| Formula | Space group | Case | Functional | Remark | Result |
|---|---|---|---|---|---|
| amorphous HfO2 on monolayer MoS2 | - | S atom (bonded to 3 Mo at 2.35 to 2.36 Å; 3.2 Å from the defect's centre; 1.5 Å into the monolayer MoS2 from the other interface) at an S vacancy (charge 0; 1.5 Å into the monolayer MoS2 from the interface) in a stack | PBEsol ΔSCF on HSE06+D3(BJ) geometries | atoms' shifts narrowly missed their lab check; one small model of the interface | XPS binding-energy shift of S 2p from the same atom's defect-free value -0.08 eV; initial-state S 2p binding energy shift relative to the same atom in the defect-free structure -0.13 eV; contribution of final-state screening to the sulfur 2p XPS shift compared with the same atom without the defect 0.05 eV |
| sphalerite (zinc sulfide) | - | missing S atom paired with Na substituting for Zn (v(S)–Na(Zn)), charge -1, atom: S with 3 Zn at 2.28 Å and 1 Na at 2.63 Å, 2.6 Å from the defect | PBEsol ΔSCF on r2SCAN geometries | such values missed their lab check, which had only other elements | S 2p XPS chemical shift relative to the defect-free host -0.93 eV |
| beta-gallium oxide | - | S substituting for O paired with Mg substituting for Ga (S(O)–Mg(Ga)), charge +1, on the Ga site with 6 O at 1.94 to 2.07 Å and the O site with 3 Ga at 1.84 to 1.94 Å, atom: S with 1 O at 1.70 Å, 2 Ga at 2.24 to 2.38 Å and 1 Mg at 2.68 Å, part of the defect | HSE06 ΔSCF on r2SCAN geometries | such values missed their lab check, which had only other elements | S 2p BE shift referenced to the sulfur-on-oxygen defect with charge 0 2.72 eV |
| molybdenite (molybdenum disulfide) | P6_3/mmc | Nb substituting for Mo (Nb(Mo)), 2H polytype, at the measured lattice, charge -1, atom: S with 2 Mo at 2.41 Å and 1 Nb at 2.44 Å, 2.4 Å from the defect | r2SCAN ΔSCF | such values missed their lab check, which had only other elements | S 2p XPS chemical shift relative to the defect-free host -0.66 eV; initial-state contribution to the S 2p core-level shift relative to the perfect crystal -0.70 eV; final-state contribution to the S 2p core-level shift relative to the perfect crystal 0.04 eV |